{"compound": "hexagonal germanium dioxide", "system": "yttrium–silicon defect pair (Y_Ge–Si_Ge), charge 0, spin 1/2, about C1 symmetry, nucleus: Si with 4 O at 1.58 to 1.64 Å, part of the defect, 3.66 Å from the atom with the most spin", "method": "HSE06", "remark": "a lower, rearranged state exists; the isotropic part lacks core polarization", "isotropic ²⁹Si hyperfine parameter A_iso [MHz]": 0.40, "²⁹Si anisotropic hyperfine parameter b (with A∥ = a + 2b) [MHz]": -0.30}
{"compound": "a-InZnO (In:Zn = 5:1)", "system": "O atom (bonded to 3 In and 1 Zn; 2.91 Å from the defect) at an O vacancy holding one H (charge -1; as H on metal; the missing O was bonded to 4 In; nearest metals In at 1.7 Å, In at 2.4 Å, In at 2.4 Å, In at 2.8 Å and Zn at 3.4 Å)", "method": "HSE06 on r²SCAN geometries", "remark": "such values missed their lab check; a learned potential made the glass; metals trap two of the electrons, and in HSE06 such forms are almost never as stable as charge +1", "¹⁷O NMR quadrupolar coupling parameter C_Q [MHz]": -2.34}
{"compound": "amorphous Ga-Zn oxide (Ga:Zn = 2:1)", "system": "O atom (bonded to 2 Ga and 1 Zn; 3.13 Å from the defect) (the lower in coupling of 2 such) at an O vacancy holding two H (charge +2; as one H on metal and a hydroxyl; the missing O was bonded to 2 Ga and 2 Zn; nearest metals Ga at 1.9 Å, Zn at 1.9 Å, Ga at 2.4 Å, Zn at 2.5 Å and Zn at 3.3 Å)", "method": "r²SCAN", "remark": "such values missed their lab check; a learned potential made the glass", "¹⁷O NMR quadrupolar coupling parameter C_Q [MHz]": 4.66, "quadrupole asymmetry parameter η": 0.67}
{"compound": "Sn-substituted wurtzite ZnO (cation-site fraction 2.08%) with compensating cation vacancies (cation-site fraction 2.08%)", "system": "cell and ions relaxed to zero stress, single Zn46SnO48 SQS cell", "method": "r²SCAN+rVV10", "remark": "the same calculation in HSE06 missed its lab check", "computed bandgap energy (counting any defect levels) [eV]": 0.9}
{"compound": "P6_3mc InN with a substitutional Se_N concentration of 8.9×10²⁰ cm⁻³ (2.78% of N sites)", "system": "periodic dopants in charge state q = 0, undoped lattice parameters from r2SCAN, w/o SOC", "method": "r²SCAN", "remark": "not checked against measurements", "VBM energy of the doped crystal relative to the pristine VBM, after alignment at the host cores [eV]": -0.032, "VBM spectral weight [%]": 97, "Se character of the VBM [%]": 1.4}
{"compound": "zinc-blende ZnS(110) with a monolayer of H2S (one per top-layer Zn) that is one-third dissociated to SH and H", "system": "Cl atom (bonded to Mo; one of 2 alike) of intact adsorbed MoO2Cl2, coverage = 0.82/nm2", "method": "PBEsol ΔSCF on r²SCAN+rVV10 geometries", "remark": "not checked against measurements; the surface is metastable, as it has a lower form", "ΔBE(Cl 2p3/2) vs. Cl bonded to Mo in MoO2Cl2(g) [eV]": -3.04}
{"compound": "fluorinated rutile SnO2(110) slab with 9.3 surface F per nm²", "system": "reaction Sn* + 4 F* + 2 Hdmae(g) → Sn vacancy + SnF2(dmae)2(g) + 2 HF(g) (dmae = 2-dimethylaminoethoxide) at a top Sn atom (originally bonded to 5 O and 1 F), 1.29 nm² surface cell", "method": "r²SCAN+rVV10", "remark": "this method missed its lab check on which materials etch; sensitive to the slab's thickness", "overall reaction energy, normalised to the number of atoms removed [eV]": 4.61}
{"compound": "cubic rhodium aluminide (RhAl)", "space_group": "Pm-3m, #221", "system": "vacancy-mediated niobium diffusion, substituting for Al, as a complex with a vacant Al site", "method": "r²SCAN", "remark": "not checked against measurements", "Eb(solute–vacancy), with Eb > 0 for attraction [eV]": 0.21}
{"compound": "monoclinic zirconia", "system": "zirconium-site lanthanum (La_Zr), total magnetic moment 1 μB for q = 0 and 0 μB for q = -1", "method": "DD-r²SCAN", "remark": "the same atoms are lower as another defect", "configuration coordinate displacement ΔQ for the 0/-1 transition [amu^½ Å]": 2.93, "largest single-atom relaxation between charge states 0 and -1 [angstrom]": 0.27}
{"compound": "bare GaN(10-10)", "system": "ordered monolayer of the carboxylic acid C12H24O2 (R-COOH → RCOO* + H*, R = undecyl, H* on a surface anion), 3.04 molecules per nm², 1 per cell", "method": "rev-vdW-DF2", "remark": "not checked against measurements", "grafting energy per molecule from the vapour onto the ungrafted surface (favourable when negative) [eV]": -4.20, "monolayer formation energy per unit area from the uncoated surface and the gas (negative if favourable) [eV/nm²]": -12.8}
{"compound": "diamond(111), with one H on each top C atom, after adsorbing 9.1 O per nm²", "system": "0.88 nm² surface cell", "method": "r²SCAN+rVV10", "number of cleaved back bonds in the supercell": 0}
{"compound": "reaction TaCp2N* → TaCp2* + N* on N-terminated ε-TaN(10-11)", "method": "harmonic transition-state theory on RPBE//rev-vdW-DF2", "remark": "the saddle has no imaginary mode on a rigid slab; the barrier may be far too high, as the path may not begin at the reactant's lowest pose", "log₁₀(k_−1/s⁻¹), reverse step, per site with θ = 1 for each reacting adsorbate, T = 300 °C": -1.4}
{"compound": "a-InGaO (In:Ga = 2:1)", "system": "Ga atom (with a share of the trapped electrons; neighbours O at 1.91, 1.94 and 1.95 Å; nearest metal In at 2.72 Å; 3.99 Å from the defect) at an O vacancy holding one H (charge -1; as H on metal; the missing O was bonded to 2 In and 1 Ga; nearest metals Ga at 1.9 Å, In at 2.1 Å, In at 2.3 Å, In at 3.2 Å and Ga at 3.3 Å)", "method": "HSE06 ΔSCF on r²SCAN geometries", "remark": "not checked against measurements; a learned potential made the glass; metals trap two of the electrons, and in HSE06 such forms are almost never as stable as charge +1; without the cell's charged background, about 0.2 eV higher per unit of positive charge", "ΔBE(Ga 2p) relative to the Ga mean in the defect-free film [eV]": -0.38}
{"compound": "Li/Ti co-substituted wurtzite GaN with cation-site fractions of 12.5% Li and 25% Ti", "system": "stress-free, single Ga30Ti12Li6N48 special quasirandom structure, collective polarization reversal through the hexagonal-BN-like intermediate", "method": "HSE06 on r²SCAN+rVV10 geometries", "computed bandgap energy (at the transition state) [eV]": 2.3}
{"compound": "SiO2 on biaxially strained Si0.75Ge0.25(110) (in-plane lattice constant of Si)", "system": "Si dangling bond (backed by three Si, a centre of the Pb family) near the interface, 0.9 Å into the Si0.75Ge0.25 from interface 1, total charge 0, reaction: Si-H → bare Si + H on a nearby anion", "method": "RPBE + transition-state theory with a kT/h prefactor", "remark": "one path at one site in one model; the same calculation in HSE06 missed its lab check", "log₁₀ of the forward reaction rate (s⁻¹) including zero-point energy at 125 °C": -10.5, "log₁₀ of the forward reaction rate (s⁻¹) including zero-point energy at 400 °C": -0.7}
{"compound": "orthorhombic intermetallic LuCu2", "space_group": "Imma, #74", "method": "r²SCAN", "remark": "not checked against measurements", "SF,open/SF,total [%]": 86, "closed hole pocket share of the Fermi surface area [%]": 12, "fraction of the total Fermi surface area in closed electron pockets [%]": 3}
{"compound": "vacant oxygen site near the boundary between the Al2O3 overlayer and indium-terminated InP(001)", "system": "5.8 Å into the amorphous Al2O3 from interface 1, the upper cation-terminated (001) face of InP against Al2O3, at a site bonded to 3 Al", "method": "HSE06", "remark": "one site in one model", "net spin moment, q = 0 [μ_B]": 0.00, "closest Al–Al distance across the vacancy at charge 0 [angstrom]": 2.57}
{"compound": "hexagonal hafnium diboride (HfB2)", "space_group": "P6/mmm, #191", "system": "hafnium-site zinc (Zn_Hf), chemical potentials bounded by the elemental phases or spontaneous vacancy formation, competing compounds not considered", "method": "RPBE on r²SCAN geometries", "remark": "not checked against measurements; may not be converged with the cell's size", "Zn impurity formation energy in the Hf-rich limit, referenced to bulk Zn [eV]": 4.38, "Zn impurity formation energy in the B-rich limit, referenced to bulk Zn [eV]": 1.45}
{"compound": "aqueous-phase oxidation of SiH2(OH)-GeH3 (a cluster representing SiGe) at the Si-Ge bond by the ClO⁻ ion", "system": "microsolvated by 3 additional waters, 1 mol/L etchant, concerted oxidation", "method": "ωB97M-V/C-PCM//B3LYP-D4", "remark": "this method missed its lab check; only the oxidant's O transfer was searched, and its Cl transfer may be much faster; ωB97M-V's barriers for Ge and SiGe are far above those from measured etch rates", "activation free energy at 25 °C (largest rise from the reactants or any earlier minimum) [kJ mol⁻¹]": 32.5, "log10 of the pseudo-first-order Eyring rate constant per bond in s⁻¹ at 25 °C and 1 mol/L etchant": 7.1}
{"compound": "(Y, Sb) co-doped rutile TiO2 with 1 Y and 1 Sb on Ti sites in 16 formula units", "system": "lowest-energy config. found, stress = 0, SG Cm, ideal rutile axes, a ≤ b", "method": "r²SCAN+rVV10", "remark": "not checked against measurements; the rutile cell can't hold a distortion that may lower it; functionals disagree on how polar it is; undoped rutile TiO2 comes out much too soft; includes local shifts around the defects", "mean Ti polar displacement along the a axis [angstrom]": 0.005, "average polar displacement of Ti along b [angstrom]": 0.005, "mean Ti polar displacement along the c axis [angstrom]": 0.043}
{"compound": "a-InGaO (In:Ga = 1:2)", "system": "O atom (bonded to 1 In and 2 Ga; 2.79 Å from the defect) at interstitial H (charge -1; as a hydroxyl; nearest metals Ga at 2.3 Å, Ga at 2.4 Å, Ga at 2.6 Å, Ga at 3.0 Å and In at 3.3 Å)", "method": "r²SCAN", "remark": "such values missed their lab check; a learned potential made the glass; metals trap two of the electrons, and in HSE06 such forms are almost never as stable as charge +1", "¹⁷O NMR quadrupolar coupling parameter C_Q [MHz]": 4.47, "quadrupole asymmetry parameter η": 0.69}
{"compound": "gaseous Mg(CF3)Cl", "system": "name: chloro(trifluoromethyl)magnesium", "method": "binary-encounter-Bethe (BEB) theory on G0W0 levels//ωB97X-D3(BJ)", "remark": "this method missed its lab check", "maximum total electron ionization cross section σ_max [Å²]": 10.8}
{"compound": "a-GaZnO (Ga:Zn = 1:1)", "system": "mean spectrum of 8 random O atoms, sample 2, generated by quenching, no defect introduced, smeared by 1 eV, energy axis anchored to the peak position measured for ZnO", "method": "r²SCAN with half a core hole", "remark": "not checked against measurements; a learned potential made the glass", "O K-edge absorption cross section at the 1st of 2 peaks [Mb]": 0.94, "σ_peak (O K-edge, 2nd of 2 peaks) [Mb]": 1.06}
{"compound": "cubic ordered In0.75Al0.25As", "space_group": "P-43m, #215", "system": "indium-site manganese (Mn_In), chemically ordered alloy", "method": "r²SCAN+rVV10", "Bader charge of the Mn atom in charge state 0 [e]": 0.95, "Bader charge of the Mn atom in charge state -1 [e]": 0.95}